Compound & System & Theory & Result \\
\hline
TS1 of Ti-O bond cleavage in the TiO$_{2}$ cluster model Ti(OH)$_{2}$F-OTi(OH)$_{3}$ by H$_{2}$O$_{2}$ in water, with the O-O bond of H$_{2}$O$_{2}$ retained & 3 further explicit waters, etchant at 1 mol/L, a path on which the metal first binds the new group; at this point: Ti-O forms and H transfer & ωB97M-V/SMD//B3LYP-D4 & Ti-O Wiberg bond order (bond to the leaving group) 0.82; intrinsic atomic orbital charge on the central Ti 1.51 e; intrinsic atomic orbital charge on the leaving O -0.71 e; Ti-O Wiberg bond order (forming bond) 0.28 \\
third transition state in the aqueous cleavage of the Ti-O bond of Ti(OH)3-OSi(OH)3 (a cluster model of a silicate of Ti) by H2O2 (keeping its O-O bond) & 3 further explicit waters, etchant at 1 mol/L, a path on which the metal first binds the new group; at this point: H transfer & ωB97M-V/SMD//B3LYP-D4 & Ti-O Wiberg bond order (bond to the leaving group) 0.72; intrinsic atomic orbital charge on the central Ti 1.47 e; intrinsic atomic orbital charge on the leaving O -0.95 e \\